{"compound": "Ga4Ta3NbO16", "space_group": "C2", "method": "MACE-MPA-0 (machine-learned potential)", "energy of formation [eV per atom]": -2.55}
{"compound": "La5Y3S8", "space_group": "R-3m", "method": "r2SCAN meta-GGA", "energy of formation [eV per atom]": -2.39}
{"compound": "SrBiO2Cl", "space_group": "P21/m", "method": "r²SCAN+D4", "energy of formation [eV per atom]": -2.27}
{"compound": "BeCdSi2P4", "space_group": "I-4", "method": "PET-OMat-S+D3(BJ) (machine-learned potential)", "energy of formation [eV per atom]": -0.25}
{"compound": "Mn2Ir2Ni5", "space_group": "C2/m", "method": "LAK", "remark": "doubtful: it includes the strain energy of another functional's geometry", "energy of formation [eV per atom]": -0.13}
{"compound": "La3RhNi2Sn3", "space_group": "P-62m", "method": "HSE06 hybrid DFT", "remark": "doubtful: it includes the strain energy of another functional's geometry", "energy of formation [eV per atom]": -0.83}
{"compound": "Fe6Al2B", "space_group": "P-62m", "method": "DFT (PBEsol)", "energy of formation [eV per atom]": -0.22}
{"compound": "MgSc4Ag5", "space_group": "P4/mmm", "method": "DFT-LDA", "remark": "doubtful: it includes the strain energy of another functional's geometry", "energy of formation [eV per atom]": -0.28}